Formula; Space group; Case; Method; Remark; Result
Sn solute at the Σ9(221)[1-10] STGB in fcc Rh; -; substituted for the most compressed Rh atom, one solute atom per 0.87 nm² of grain boundary; DFT (r2SCAN); this method missed its lab check; segregation energy from a substitutional site in bulk Rh (negative if bound) 0.11 eV
vitreous GeSe; -; reaction Ge-Se + CH3OH → Ge-OCH3 + H-Se of one molecule with one Ge-Se bond, one typical 2.4 Å bond, attacked Ge coordination: 2 Se + 2 Ge, leaving Se coordination: 2 Ge, angle at leaving Se: 96°; r²SCAN+rVV10; "a learned potential made the glass; the search may have missed a lower form"; zero-point correction to the reaction energy (from the free gas and the empty glass) -0.07 eV
the aqueous oxidation of the Si-Si bond of SiH(SiH3)(OH)-SiH3 (a cluster model of silicon) by H2O2 with HF; -; 3 further explicit waters, etchant at 1 mol/L, its parts already together, an alternative to the lowest path found, multistep oxidation; PBE0-D3(BJ)/SMD//B3LYP-D4; this method missed its lab check; Gibbs energy barrier at 25 °C (largest rise from the reactants or any minimum reached first) 91.9 kJ/mol
wurtzite GaN with Be on 4.17% of the cation sites and Zr on 4.17% of the cation sites; -; stress-free, one quasi-random Ga44Be2Zr2N48 cell, single domain; DFT-PBEsol; not checked against measurements; "elastic constant C11 329 GPa; elastic constant C12 128 GPa; elastic constant C13 99 GPa; elastic constant C33 357 GPa; elastic constant C44 87 GPa"
rhombohedral bismuth(III) selenide; -; Sb at the Bi position (SbBi); r²SCAN+rVV10; -; Bader charge of the Sb atom (defect charge 0) 1.00 e
HfSiO4; I41/amd; K on Hf's site; hybrid DFT (HSE06); -; emission width at 300 K (electron capture at charge -2) 0.81 eV
the gas-phase protolysis Ti(NH2)I3 + NH3 → Ti(NH2)2I2 + HI; -; -; transition-state theory with Eckart tunneling on r²SCAN-D4//ωB97X-D3(BJ); the same calculation in ωB97M-V missed its lab check on rates; "log10 of the rate constant in cm³ molecule⁻¹ s⁻¹ (100 °C, high-pressure limit) -19.6; log10 of the rate constant in cm³ molecule⁻¹ s⁻¹ (200 °C, high-pressure limit) -18.3; log10 of the rate constant in cm³ molecule⁻¹ s⁻¹ (300 °C, high-pressure limit) -17.5; log10 of the rate constant in cm³ molecule⁻¹ s⁻¹ (400 °C, high-pressure limit) -16.8"
OH-terminated α-cristobalite SiO2(101) with 4.9 single Si-OH groups per nm²; -; "band of the Si-O stretch of OH bonded to Ru and Si (mixed with the bend of CH bonded to two C and Ru; one mode per cell) at the reacting site after the step O-H* + RuCp2 → O-Ru(C5H5)* + CpH, lateral cell size 1.6 nm²"; DFT-PBEsol; "not checked against measurements; the product may have lower forms"; infrared intensity (per cell, field normal to the surface) 64 km/mol